First-principles data

When the (101) surface of AgSn (I4/m) (8.9 Å film) is calculated with r2SCAN meta-GGA, the work function is 4.32 eV.
When the (110) surface of TaRu2In (Fm-3m) (8.9 Å film) is calculated with HSE06 hybrid DFT, the work function is 4.43 eV.
When a (100) film of MgScHf (thickness t ≈ 8 Å) is calculated with HSE06 hybrid DFT, the work function is 3.24 eV.
We ran SG4 on the trigonal NiBiTe (11-20) surface (No. 156) (8.0 Å thin film) and found that its work function is 4.36 eV.
We ran r2SCAN meta-GGA on the orthorhombic YPdGa (0 0 1) surface (No. 62) (3.8 Å thin film) and found that its work function is 2.80 eV.
We ran r2SCAN meta-GGA on the orthorhombic Cu3BiSe4 (0 1 0) surface (No. 31) (13.7 Å thin film) and found that its work function is 4.86 eV.
When the monoclinic Sn2BiSbTe5 (0 1 0) surface (No. 8) (9.3 Å thin film) is calculated with DFT (PBEsol), the work function is 4.57 eV.
We ran HSEsol on the (110) surface of Y4ZnAl3 (P4/mmm) (5.0 Å film) and found that its work function is 3.10 eV.
When a (001) film of VMo11 (parent-cubic {110} orientation, thickness of about 13 Å, with replacement of the outermost molybdenum by tungsten) is calculated with HSE06 hybrid DFT, the work function is 4.97 eV.
We ran HISS on a (100) film of BaZnAl3 (about 13 Å thick, with Mg for the outermost Zn) and found that its work function is 3.59 eV.
When the tetragonal Ti2Ga5 (1 0 0) surface (No. 127) (18.1 Å thin film) is calculated with HSE06 hybrid DFT, the work function is 3.91 eV.
When the (100) surface of Au3AgSn2 (Cmcm) (12.0 Å film) is calculated with HSE06 hybrid DFT, the work function is 4.21 eV.
When a sheet of Zr3TaSe8 is calculated with HSE06 hybrid DFT, the work function is 5.03 eV.
We ran rev-vdW-DF2 on the tetragonal Be4B (1 0 0) surface (No. 129) (5.0 Å thin film) and found that its work function is 4.90 eV.
When the (11-20) surface of TaNbCN (P3m1) (4.5 Å film) is calculated with rev-vdW-DF2, the work function is 4.38 eV.
When the tetragonal Ir3Rh5 (1 1 0) surface (No. 123) (7.6 Å thin film) is calculated with DFT (PBEsol), the work function is 5.43 eV.